Calculated properties

At the DFT-PBEsol level, trigonal GaCuS2 in P3m1 shows a density of states within about 0.2 eV of the Fermi level of 0.104 states/eV per atom.
At the EAM (force field) level, orthorhombic Mo3WTa2 in Amm2 ([001]–[100] shear strain: +2.25%) shows an energy relative to the unstrained cell of 2.823 meV/atom and a shear stress of 2.459 GPa.
According to rVV10, monoclinic MoSnZr2S8 in P2/m has a volume of 22.7 Å³/atom.
According to DFT-r2SCAN, orthorhombic Nb2HfPb3O9 in Cmmm ((001)-plane biaxial strain: +2.4%) has a lattice constant a of 5.925 Å, a lattice constant b of 17.68 Å, a lattice constant c of 4.019 Å, a density of 8.914 g/cm³, a mean distance to the nearest neighbour of 2.212 Å and a shortest distance from Hf to its first shell of neighbours of 2.010 Å.
At the PET-OMat-S (machine-learned potential) level, monoclinic Ga4P3Sb in Cm (remark: without LO-TO splitting) shows a highest zone-center phonon of 356 cm-1.
At the DFT-PBEsol level, rhombohedral FeNi in R-3m shows a magnetic moment of 1.55 μB/atom. When Fe0.5Ni0.5 (alloy, Fm-3m) is measured, the saturation moment per atom is 1.56 μB (single crystal, 300 K, disordered, volume magnetization).
According to PET-MAD-S 1.6 (machine-learned potential), orthorhombic IrAsS in Pmn21 has a lowest optical phonon at the zone centre (negative if imaginary) of 112.5 cm⁻¹.
According to DFT-PBEsol, tetragonal Pd5Ti3 in P4/mmm has a density of states within about 0.2 eV of the Fermi level of 0.670 states/eV per atom.